Simulation summary

formula & symmetry & case & method & ionization potential [eV] \\
\hline
Zr2Pt2GaBi(101) & I-42d, No. 122 & terminated by a half layer of Pt, with ZrBi beneath, from the bulk band edges & HSE06 & 4.39 \\
cubic potassium hexachlorotellurate(211) & - & terminated by a half layer of Cl, with KTeCl (out of K2TeCl2) and 4 Cl beneath, from the bulk band edges & HSE06 & 6.59 \\
Cs2PdH4 & P42/mnm & (201) surface, ending in H over half a plane of Cs, H and Pd, from the bulk band edges & HSE06 & 5.08 \\
B8 magnesium telluride(11-24) & - & MgTe-terminated, with MgTe beneath, from the bulk band edges & HSE06 & 5.18 \\
SrMnSeO6(11-20) & P312, No. 149 & O-terminated, with O and O beneath, from the bulk band edges & HSE06 & 8.36 \\
phosphorus(V) oxide(010) & Fdd2, No. 43 & O-terminated, with P beneath, from the bulk band edges & r2SCAN & 11.84 \\
rhodium sesquioxide(100) & Pbcn, No. 60 & O-terminated, with Rh beneath, from the bulk band edges & HSE06 & 5.78 \\
ordered Hg0.5Zn0.5Te(110) & Pmc21, No. 26 & HgZnTe2-terminated, with HgZnTe2 beneath, from the bulk band edges & HSE06 & 5.37 \\